DFT results

Within r²SCAN+rVV10, an Ti adatom on suspended graphene with a double vacancy in which 4 of the edge carbons are substituted by N (at the site where it adsorbs) (remark: the spin state depends on the k-mesh) is found to have a site-projected moment of Ti (Hirshfeld scheme) of 1.09 μB and a total spin magnetic moment of 1.03 μB.
one Ti atom on free-standing monolayer 1H-WS2 with one W vacancy (where it lands) was studied in r²SCAN+rVV10 (remark: the spin state depends on the k-mesh), where its site-projected moment of Ti (Hirshfeld scheme) equals 0.31 μB and its total spin magnetic moment equals 2 μB.